lanthanum nickel antimonide La4Ni3Sb8 (P-4m2), neutral antimony vacancy defect (VSb) (site 3 of 4), 30-atom simulation cell, with respect to the elemental phases; HSE06 (remark: doubtful: it includes the strain energy of another functional's geometry); E_form 2.76 eV
ordered Mg0.75Cd0.25O (Pmn21), magnesium-site antimony (SbMg) (site 1 of 2), 1 out of 12; AM05; theoretical widest DOS gap near the Fermi level E_F 1.512 eV; theoretical highest occupied to lowest unoccupied eigenvalue gap 0.000 eV
LaZr2Ir2 (I4/mmm), (100) surface, 4.5 Å film; optB88-vdW; work function Φ 3.52 eV
iron palladium antimonide FePdSb4 (P21/c); PET-OMat-S (machine-learned potential); ΔH_f -0.11 eV/atom